Q: What does SevenNet-0 (machine-learned potential) give for Ge substituting for In in wurtzite InAs [P63mc] (1 in 18)?
A: The substitution energy is 0.54 eV.

Q: What does MS-PBEl give for a substitutional gold impurity at the tin site in NiAs-type SnCu [P6<sub>3</sub>/mmc, #194] (1 in every 16 substituted) (remark: doubtful: it includes the strain energy of another functional's geometry)?
A: The substitution energy is 0.49 eV.

Q: What does optB86b-vdW give for a substitutional zirconium impurity at the indium site in TiAl3-type Pd<sub>3</sub>In (1 in every 8 substituted) (remark: doubtful: it includes the strain energy of another functional's geometry)?
A: The substitution energy is -1.35 eV.

Q: What does optB88-vdW give for Zr substituting for Ta in TaB [Cmcm] (1 in 14) (remark: doubtful: it includes the strain energy of another functional's geometry)?
A: The substitution energy is 0.25 eV.

Task: estimate the DFT-LDA result for a substitutional chlorine impurity at the oxygen site (site 2 of 5) in ordered Mg<sub>0.2</sub>Zn<sub>0.8</sub>O [R3m, #160] (1 in every 20 substituted) (remark: doubtful: it includes the strain energy of another functional's geometry).
Answer: substitution energy 2.67 eV

Q: What does GGA-PBEsol give for a substitutional cobalt impurity at the gallium site (site 1 of 2) in hexagonal gallium(III) sulfide (1 in every 12 substituted) (remark: doubtful)?
A: The substitution energy is 2.13 eV.

Task: estimate the PET-OMat-S (machine-learned potential) result for a substitutional chlorine impurity at the bromine site (next to 1 Pd) in Cs<sub>2</sub>PdHgBr<sub>6</sub> [I4/mmm, #139] (1 in every 24 substituted).
Answer: substitution energy -0.36 eV

Task: estimate the vdW-DF-cx result for a substitutional bismuth impurity at the magnesium site in Ca<sub>3</sub>MgN [Pm-3m, #221] (1 in every 8 substituted) (remark: doubtful: it includes the strain energy of another functional's geometry).
Answer: substitution energy -2.77 eV

Q: What does SevenNet-l3i5 (machine-learned potential) give for a substitutional niobium impurity at the titanium site (site 1 of 2) in Ti<sub>2</sub>Ir<sub>2</sub>Co<sub>2</sub>GaAl [P-4m2, #115] (1 in every 8 substituted)?
A: The substitution energy is 1.14 eV.

Q: What does PET-OMAD-S (machine-learned potential) give for a substitutional calcium impurity at the gold site in L12 AuCu<sub>3</sub> (1 in every 8 substituted)?
A: The substitution energy is 0.88 eV.

Task: estimate the HSE result for a substitutional platinum impurity at the iridium site in Sc<sub>4</sub>Ir<sub>2</sub>In [R-3m, #166] (1 in every 8 substituted).
Answer: substitution energy -0.51 eV

Task: estimate the GGA-PBEsol result for a substitutional lithium impurity at the zinc site in ZnSn<sub>2</sub> [Fm-3m, #225] (1 in every 8 substituted) (remark: doubtful).
Answer: substitution energy -0.71 eV

Q: What does GGA-PBEsol give for a substitutional silicon impurity at the gallium site in TlGaF<sub>6</sub> [R-3, #148] (1 in every 4 substituted)?
A: The substitution energy is -2.83 eV.

Q: What does r2SCAN+rVV10 give for a substitutional lead impurity at the indium site in In<sub>2</sub>Ga<sub>2</sub>PAs<sub>3</sub> [Amm2, #38] (1 in every 8 substituted) (remark: doubtful: it includes the strain energy of another functional's geometry)?
A: The substitution energy is 1.60 eV.

Task: estimate the HSE result for Ca substituting for Ba (site 2 of 2) in Ba2BiNbO6 [C2/c] (1 in 8).
Answer: substitution energy -0.07 eV

Task: estimate the GGA-PBEsol result for a substitutional manganese impurity at the niobium site in NbRu<sub>2</sub>Al [Fm-3m, #225] (1 in every 8 substituted).
Answer: substitution energy 1.06 eV

Q: What does WC give for Lu substituting for Ba in Ba2InTaO6 [Fm-3m] (1 in 8) (remark: doubtful: it includes the strain energy of another functional's geometry)?
A: The substitution energy is 2.45 eV.

Task: estimate the MACE-MPA-0 (machine-learned potential) result for a substitutional rhodium impurity at the cobalt site in cubic Laves phase TaCo<sub>2</sub> (1 in every 16 substituted).
Answer: substitution energy -0.11 eV

Q: What does HSE give for a substitutional boron impurity at the carbon site in Hf<sub>3</sub>CP [Cmcm, #63] (1 in every 6 substituted) (remark: doubtful: it includes the strain energy of another functional's geometry)?
A: The substitution energy is 0.94 eV.

Q: What does GGA-PBEsol give for a substitutional lanthanum impurity at the strontium site in SrTiVO<sub>5</sub> [C2/c, #15] (1 in every 4 substituted)?
A: The substitution energy is -0.52 eV.

Task: estimate the MS1 result for Sc substituting for Hf (site 2 of 2) in Hf4ZnGeC2 [P-6m2] (1 in 16) (remark: doubtful: it includes the strain energy of another functional's geometry).
Answer: substitution energy 0.29 eV

Q: What does GGA-PBEsol give for a substitutional lithium impurity at the gold site in BaAuCu [P-6m2, #187] (1 in every 8 substituted)?
A: The substitution energy is 1.34 eV.

Q: What does DFT-LDA give for a substitutional zinc impurity at the iridium site in Y<sub>3</sub>Ir<sub>2</sub>AgIn<sub>3</sub> [P31m, #157] (1 in every 6 substituted) (remark: doubtful: it includes the strain energy of another functional's geometry)?
A: The substitution energy is 0.36 eV.

Task: estimate the HSE result for a substitutional calcium impurity at the strontium site in rock-salt strontium oxide [Fm-3m, #225] (1 in every 16 substituted) (remark: doubtful: it includes the strain energy of another functional's geometry).
Answer: substitution energy -0.25 eV

Q: What does MACE-MPA-0 (machine-learned potential) give for Se substituting for P in CaZn2P2 [P-3m1] (1 in 12)?
A: The substitution energy is -0.47 eV.

Task: estimate the PET-MAD-S 1.6 (machine-learned potential) result for a substitutional sulfur impurity at the tellurium site in PbGeTeO<sub>6</sub> [P312, #149] (1 in every 6 substituted).
Answer: substitution energy 1.43 eV

Task: estimate the mBEEF result for a substitutional tungsten impurity at the zirconium site in ScHfZr<sub>2</sub>N [P2/m, #10] (1 in every 12 substituted) (remark: doubtful: it includes the strain energy of another functional's geometry).
Answer: substitution energy 1.78 eV

Task: estimate the r²SCAN result for a substitutional cadmium impurity at the hafnium site (14-fold site) in Hf<sub>3</sub>AlN [Cmcm, #63] (1 in every 18 substituted).
Answer: substitution energy 2.70 eV

Q: What does HSE give for a substitutional phosphorus impurity at the oxygen site in pyrite iridium oxide (1 in every 16 substituted)?
A: The substitution energy is 1.05 eV.

Task: estimate the GGA-PBEsol result for a substitutional gallium impurity at the aluminum site (6-fold site) in Ti<sub>6</sub>Al<sub>7</sub> [R-3m, #166] (1 in every 28 substituted).
Answer: substitution energy -0.13 eV

Task: estimate the PET-OMat-S (machine-learned potential) result for Sb substituting for Se in PbSe2 [I4/mcm] (1 in 16).
Answer: substitution energy 0.83 eV

Q: What does GGA-PBEsol give for a substitutional indium impurity at the silicon site (next to 4 Ge) in Sn<sub>3</sub>Ge<sub>8</sub>Si<sub>3</sub> [P1, #1] (1 in every 6 substituted)?
A: The substitution energy is 0.20 eV.